DFT results

Q: What does PBEsol ΔSCF on HSE06 geometries give for an O atom (bonded to 2 Si at 1.62 to 1.66 Å with an angle of 142°; 3.3 Å from the defect's centre; 0.9 Å into the amorphous SiO2 from the interface) at a Si dangling bond (backed by three Si, a centre of the Pb family) (charge 0; spin moment 1 μB; 0.8 Å into the Si0.75Ge0.25 from the interface) in a stack of SiO2 on Si0.75Ge0.25(110) biaxially strained to the Si lattice constant (remark: atoms' shifts narrowly missed their lab check; one small model of the interface)?
A: The O 1s core-level shift in the initial-state approximation, relative to the average for atoms inside the amorphous SiO2 in the absence of the defect is 0.09 eV and the core-hole screening part of the oxygen 1s XPS peak shift from the mean position inside the defect-free amorphous SiO2 layer is -1.03 eV.

Task: estimate the r2SCAN ΔSCF on r2SCAN+rVV10 geometries result for an O atom (in C11H10Co2O5; bonded to C; one of 3 alike) of the adsorbed product of the step CCTBA → CO* + C11H10Co2O5* (CCTBA dissociates at its Co-C bond) on bare m-HfO2(-111) surface (adsorption density 0.76 nm⁻²) (remark: its lab check passed, but had no case like this; the product may have lower forms).
Answer: initial-state component of the O 1s binding energy shift with respect to the substrate line 2.57 eV